First-principles data

crystal & symmetry & case & functional & remark & result \\
\hline
Co$_{3}$CuNi$_{4}$ & Cm, monoclinic & (001)-plane biaxial strain: -1.5% & PBEsol & - & volume 10.3 Å³ per atom \\
RuWO$_{4}$ & I4$_{1}$md, tetragonal & - & HSE06 & - & theoretical band gap 0.78 eV \\
Ag$_{2}$CdZn$_{3}$Ga$_{2}$S$_{8}$ & P1, triclinic & external pressure of 8 GPa & revPBE0 & - & theoretical smallest direct gap 3.797 eV \\
Cs$_{2}$SI$_{2}$Br$_{4}$ & I4/mmm, tetragonal & - & SCAN & - & mean electron mass 0.29 electron masses \\
YPd$_{2}$Tl$_{3}$ & P6/mmm, hexagonal & - & PET-OMAD-S (machine-learned potential) & without LO-TO splitting & top optical phonon 188 cm⁻¹ \\
CoAsO$_{4}$ & P2/m, monoclinic & - & vdW-DF2 & - & volume 11.5 Å³ per atom \\
Al2SiO5 & Cmcm & - & r2SCAN & - & mean electron mass 0.41 electron masses \\
Pb$_{8}$S$_{5}$SeTe$_{2}$ & P2/m, monoclinic & - & r2SCAN & - & volume 29.0 Å³ per atom \\